Computed values

According to r2SCAN, of the electrons alone, at long wavelengths, Lu(BF4)F2 (P-4m2) has a refraction index of 1.396 and a birefringence δ of 0.017. At the r2SCAN, of the electrons alone, at long wavelengths level, RbTlWO4 (C2/m) shows a refraction index of 1.775 and a birefringence δ of 0.115. According to r2SCAN, of the electrons alone, at long wavelengths, Na3TeF (P6_3/mmc) has a refraction index of 1.953 and a birefringence δ of 0.127. According to r2SCAN, of the electrons alone, at long wavelengths, BiInSe3 (R3m) has a refraction index of 3.304 and a birefringence δ of 0.734. According to r2SCAN, of the electrons alone, at long wavelengths, Na2HgO2 (I4/mmm) has a refraction index of 1.859 and a birefringence δ of 0.192. According to r2SCAN, of the electrons alone, at long wavelengths, Sr4Sb2O (I4mm) has a refraction index of 2.674 and a birefringence δ of 0.084. At the r2SCAN, of the electrons alone, at long wavelengths level, M'-erbium tantalate shows a refraction index of 2.080 and a birefringence δ of 0.082. According to r2SCAN, of the electrons alone, at long wavelengths, BiPaO4 (R-3m) has a refraction index of 2.490 and a birefringence δ of 0.112. At the r2SCAN, of the electrons alone, at long wavelengths level, lanthanum metaphosphate (C2/m) shows a refraction index of 1.622 and a birefringence δ of 0.057. Experimentally, LaP3O9 (amorphous) has a refractive index of 1.6 (at 546.1 nm). At the r2SCAN, of the electrons alone, at long wavelengths level, Be2Sb2O5 (C2/c) shows a refraction index of 2.300 and a birefringence δ of 0.276. According to r2SCAN, of the electrons alone, at long wavelengths, NaSrTi2VSiO10 (C2) has a refraction index of 2.077 and a birefringence δ of 0.212. According to r2SCAN, of the electrons alone, at long wavelengths, potassium perrhenate (I4_1/amd) has a refraction index of 1.534 and a birefringence δ of 0.016. In the lab, KReO4 (phase not stated) shows a refractive index of 1.643 (at 589 nm, tetragonal). According to r2SCAN, of the electrons alone, at long wavelengths, rubidium tungstate (C2/m) has a refraction index of 1.594 and a birefringence δ of 0.012. At the r2SCAN, of the electrons alone, at long wavelengths level, sodium azide (C2/m) shows a refraction index of 1.528 and a birefringence δ of 0.417. Experimentally, NaN3 (R-3m) has a refractive index of 1.38 (in the basal plane) and a size of the birefringence of 0.36 (at 589 nm). At the r2SCAN, of the electrons alone, at long wavelengths level, tetragonal zircon BVO shows a refraction index of 2.310 and a birefringence δ of 0.321. Measurements on BiVO4 (phase not stated) find a refractive index of 2.45 (at 670 nm, mean index). According to r2SCAN, of the electrons alone, K2NaBP2 (Ibam) has a refraction index of 2.654. At the r2SCAN, of the electrons alone, at long wavelengths level, LaZnGeI (P-3m1) shows a refraction index of 3.251 and a birefringence δ of 0.961. According to r2SCAN, of the electrons alone, at long wavelengths, HgZn3S4 (I-42m) has a refraction index of 2.475 and a birefringence δ of 0.023. At the r2SCAN, of the electrons alone, at long wavelengths level, LiNbRhAl (F-43m) shows a refraction index of 5.000 and a birefringence δ of 0.000. At the r2SCAN, of the electrons alone, at long wavelengths level, MgHfF6 (R-3) shows a refraction index of 1.403 and a birefringence δ of 0.001. According to r2SCAN, of the electrons alone, at long wavelengths, TlNbWO6 (Ima2) has a refraction index of 2.230 and a birefringence δ of 0.193. According to LDA, of the electrons alone, RbBiTi2O6 (Pm) has a refraction index of 2.533 and a birefringence δ of 0.175. According to r2SCAN, of the electrons alone, at long wavelengths, TlCaF3 (Pm-3m) has a refraction index of 1.671 and a birefringence δ of 0.000. At the r2SCAN, of the electrons alone level, SrZrN2 (R-3m) shows a refraction index of 3.011 and a birefringence δ of 0.206.